Calculations on Cl replacing O (ClO) (6-fold site) in Ca4O3F2 (C2/m) (1/9 substitution) with HSE06 (remark: doubtful: two programs disagree under PBEsol) yield a theoretical widest DOS gap near the Fermi level EF of 4.012 eV and a total magnetization of the cell of 1 μ_B.
With HSE06, we obtain for a (110) slab of SrPt2In2 (C2/m) (12.1 Å thick film) a theoretical E_gap of 0.00 eV.
Calculations on Zr3Ti2N5 (Immm) with r2SCAN yield a V/N of 11.1 Å3/atom.
With HSE06, we obtain for RbSbTe2 (R3m) a CBM effective mass of 0.16 m_e.
Calculations on Cr substituting for Ru (site 1 of 2) in PbSnRu2O6 (R3) (1 in 6) with vdW-DF-cx (remark: doubtful: it includes the strain energy of another functional's geometry) yield a ΔE_sub of -2.02 eV.
With HSE06, we obtain for In replacing Mg (InMg) in MgHfNiZn (F-43m) (1/8 substitution) a ΔE_sub of -0.48 eV.
Calculations on the (11-20) surface of SrAg2Zn (R-3m) (6.8 Å film) with HSE06 (remark: doubtful: it includes the strain energy of another functional's geometry) yield a surface energy per unit area of 0.69 J m-2.
With r2SCAN, we obtain for a neutral La vacancy (VLa) in La3Y3ScSe8 (R-3m) (30-atom cell, chemical potentials of the pure elements) a defect formation energy of 1.68 eV.
With HSE06, we obtain for a (100) slab of Y3Ni2Si2 (Immm) (6.0 Å thick film) a vacuum work function of 3.39 eV.
With PBEsol, we obtain for a (100) slab of CoNiInSb (P21) (19.4 Å thick film) a D(E) averaged from about 0.2 eV below to about 0.2 eV above EF of 0.664 states/eV per atom.
Calculations on LaSc2Ni (P4/mmm) with PBEsol yield a K0 of 60 GPa.
With HSE12s+SOC, we obtain for a (100) slab of WMoCr (P4/nmm) (7.6 Å thick film) (remark: doubtful: it includes the strain energy of another functional's geometry) a surface energy per unit area of 3.91 J m-2.
With r2SCAN, we obtain for a neutral N interstitial (N_i) in VB (Pnma) (calculated in a cell of 32 atoms) a displacement d_max of the most displaced host atom of 0.424 Å.
With HSE06+D3, we obtain for a sheet of HfSSe (Cm) (2 layers) a cleaving energy of 0.25 J m-2.
Calculations on Hf6CN (P-31c) with PBEsol yield a stiffness matrix element C33 of 274.5 GPa, a stiffness matrix element C44 of 78.76 GPa and a VRH Poisson's ratio of 0.289.
Calculations on the (110) surface of Y2NiIn (P4/mmm) (12.0 Å film) with LDA yield a vacuum work function of 3.55 eV.
With PBEsol, we obtain for the (100) surface of YCuBC (P4/nmm) (3.5 Å film) a surface energy per unit area of 1.99 J m-2.
With HSE06, we obtain for a (110) slab of Ti5NiGa4 (P4/mmm) (5.9 Å thick film) (remark: doubtful: it includes the strain energy of another functional's geometry) a surface energy per unit area of 1.74 J m-2.
Calculations on HfPd5In4 (P4/mmm) with vdW-DF3-opt1 (remark: doubtful: it includes the strain energy of another functional's geometry) yield a formation enthalpy of -0.55 eV per atom.
Calculations on Pb replacing Sc (PbSc) (site 2 of 2) in YSc4In2N7 (C2/m) (1/8 substitution) with r2SCAN yield a length of lattice vector a of 10.80 Å, a lattice constant b of 3.298 Å, a c of 9.921 Å, an average of the 6 shortest interatomic distances from the doping site of 2.429 Å and a lattice volume change on a per-atom basis of 2.789 %.
With r2SCAN, we obtain for Si substituting for P (site 2 of 3) in AlB6N4P3 (R3m) (11.1% Si) a length of lattice vector a of 2.941 Å, a c of 51.06 Å, an average of the 4 shortest interatomic distances from the doping site of 1.943 Å and a lattice volume change on a per-atom basis of 0.192 %.
With LDA, we obtain for a neutral N vacancy (VN) (site 4 of 4) in Al2B5N7 (Cm) (calculated in a cell of 42 atoms) a theoretical widest DOS gap near the Fermi level EF of 1.773 eV and a theoretical energy of the lowest unoccupied state relative to the highest occupied state of 0.000 eV.
Calculations on neutral La on the Ba site (LaBa) in BaLa2Se3 (P-3m1) (calculated in a cell of 24 atoms) with r2SCAN yield a D(E) averaged from about 0.4 eV below to about 0.4 eV above EF of 0.542 states/eV per atom.
Calculations on a neutral Cu vacancy (VCu) (next to 9 Cu and 4 Pt) in PtAgCu3 (I4mm) (calculated in a cell of 45 atoms) with r2SCAN yield a mean outward NN displacement Δr around the defect of -0.056 Å and a displacement d_max of the most displaced host atom of 0.163 Å.
With r2SCAN, we obtain for Pb2AuI7 (P-1) a theoretical E_gap of 1.17 eV.
Calculations on the (0001) surface of Ga3Bi (P63/mmc) (4.6 Å film) with LDA (remark: doubtful: it includes the strain energy of another functional's geometry) yield a surface energy per unit area of 0.53 J m-2.
Calculations on Mn replacing vanadium (Mn_V) in HfTi3VN5 (R3m) (1/4 substitution) with PBEsol yield a D(E) averaged from about 0.4 eV below to about 0.4 eV above EF of 0.446 states/eV per atom, an electron spin polarization in an energy window around EF of 6.20 %, a total magnetization of the cell of 3.362 μ_B and a largest local spin magnetic moment μ_spin of 2.240 μ_B.
With HSE06+D3(BJ), we obtain for a freestanding sheet of AsP (C2/m) (1-layer slab) an E_vac − E_CBM of 3.78 eV.
Calculations on Ir replacing Pt (IrPt) in Fe2Pt2Ni3 (I4/mmm) (1/10 substitution) with PBEsol yield a D(E) averaged from about 0.4 eV below to about 0.4 eV above EF of 1.306 states/eV per atom, an electron spin polarization in an energy window around EF of -38.76 %, a total magnetization of the cell of 38.7 μ_B and a largest local spin magnetic moment μ_spin of 2.755 μ_B.
Calculations on neutral Ta on the Na site (TaNa) (4-fold site) in NaTaO3 (Cmcm) (40-atom cell, chemical potentials of the pure elements) with PBEsol yield a defect formation energy of 4.28 eV.
With vdW-DF-cx, we obtain for a (110)-cut slab of Nb8Pt (thickness ≈ 14 Å, Ta substituted for the outermost Nb) a vacuum work function of 4.48 eV.
Calculations on VCu5 (P2/m) with r2SCAN yield a length of lattice vector a of 3.730 Å, a lattice constant b of 3.645 Å, a c of 5.686 Å, a calculated density of 8.382 g/cm3, an average nearest-neighbour interatomic distance of 2.534 Å and an average distance between V and its 12 nearest neighbours of 2.597 Å.